{"formula": "ScInGaN3", "sg": "C2/m", "case": "Cd atom occupying a Ga lattice site (CdGa) (site 1 of 2), 1 of 4 replaced", "xc": "WC", "remark": "doubtful: it includes the strain energy of another functional's geometry", "substitution energy [eV]": 2.31}
{"formula": "B2NP", "sg": "Pmn21", "case": "(100) surface, 10.0 Å film", "xc": "r2SCAN+D3(BJ)-ATM", "ionization potential [eV]": 5.53}
{"formula": "stannite Cu2CdSnS4", "case": "Pt atom occupying a Sn lattice site (PtSn), 1 of 5 replaced", "xc": "r2SCAN", "lattice constant a [Å]": 5.516, "lattice constant c [Å]": 10.99, "mean distance from the doped site to its 4 nearest neighbours [Å]": 2.332, "change in volume per atom [%]": -1.421}
{"formula": "Ba2CuGa7", "sg": "C222", "case": "Zn atom occupying a Ga lattice site (ZnGa) (site 1 of 5), 1 of 21 replaced", "xc": "HSE06", "substitution energy [eV]": 0.33}
{"formula": "CrMn2Si", "sg": "Fm-3m", "case": "(110) surface, 3.9 Å film", "xc": "r2SCAN", "remark": "doubtful", "magnetic moment [μB/atom]": 0.73}
{"formula": "vacancy-ordered double perovskite Rb2PdBr6", "sg": "Fm-3m", "case": "(110) surface, 3.6 Å film", "xc": "HSE06", "surface energy [J/m2]": 0.11}
{"formula": "Sc4HfPd5", "sg": "P4/mmm", "xc": "r2SCAN", "density of states within about 0.2 eV of the Fermi level [states/eV per atom]": 0.669}
{"formula": "Y3RhPd2InSn2", "sg": "Cm", "case": "neutral Pd self-interstitial (Pd_i), simulation box of 27 atoms", "xc": "HISS", "density of states within about 0.4 eV of the Fermi level [states/eV per atom]": 0.342}